formula  symmetry  case  method  remark  result
Y6GaAs2Se3  C2/m  neutral Ga interstitial, 36-atom cell  DFT-HSE06  -  density of states within about 0.4 eV of the Fermi level 0.272 states/eV per atom
ordered Ga0.75Al0.25P0.5Sb0.5  P3m1, trigonal  -  HSEsol  -  density of states within about 0.4 eV of the Fermi level 0.031 states/eV per atom
Ag3Au5Ga6  Amm2, orthorhombic  -  DFT-PBEsol  -  volume 17.0 Å³/atom
CuInSi2O6  R3  B substituting for Si (site 1 of 2), 1 in 8  rMS-RPBEl  -  net spin moment of the cell 1 μB; largest spin moment on one atom 0.335 μB
HfNAt  -  O substituting for N in a sheet, 1 in 8  DFT-r2SCAN  -  lattice constant a 3.788 Å; lattice constant b 4.137 Å; height between the outermost atoms 6.344 Å; mean distance from the doped site to its 4 nearest neighbours 2.205 Å; change in area per atom 1.183 %
K2NaNbO4  I-4, tetragonal  (100) face, 5.7 Å thin film  DFT-HSE06  -  calculated smallest direct gap 4.985 eV
PdCuIn4  I422  neutral N interstitial, 24-atom cell, from the pure elements  r²SCAN+SOC  -  defect formation energy 0.99 eV
V5Cr  Cmmm, orthorhombic  (100) face, 8.3 Å thin film  DFT-HSE06  doubtful: it includes the strain energy of another functional's geometry  surface energy 2.79 J/m2
Mn3Rh  -  (111) film, about 8 Å thick, with Fe for the outermost Mn  DFT-PBEsol  doubtful  density of states within about 0.2 eV of the Fermi level 1.262 states/eV per atom; spin polarisation near the Fermi level -17.71 %; largest spin moment on one atom 2.108 μB
Rb2NaP  P63/mmc, hexagonal  (10-10) face, 18.2 Å thin film  BLYP  -  work function 1.09 eV
CdHgTe2  P21/c  sheet, 1 layer  PET-OMat-S+D3(BJ) (machine-learned potential)  -  cleavage energy 0.41 J/m2
Sr2Cu3NiAs4  P-4m2, tetragonal  neutral Ni on the Cu site (4-fold site), 30-atom simulation cell  DFT-PBEsol  -  density of states within about 0.4 eV of the Fermi level 0.442 states/eV per atom
Au2AgZn  P4/mmm, tetragonal  -  rVV10  doubtful: it includes the strain energy of another functional's geometry  energy of formation -0.11 eV/atom
Hf2ZrIrAu2Al3  Amm2, orthorhombic  (010) face, 17.5 Å thin film  DFT-HSE06  -  density of states within about 0.2 eV of the Fermi level 0.379 states/eV per atom
MgHgZnTe3  Cm, monoclinic  (010) face, 6.7 Å thin film  HSEsol  -  calculated smallest direct gap 2.326 eV
silver fluoride (AgF)  P63/mmc, hexagonal  (10-10) face, 7.9 Å thin film  DFT-HSE06  -  ionization energy 6.18 eV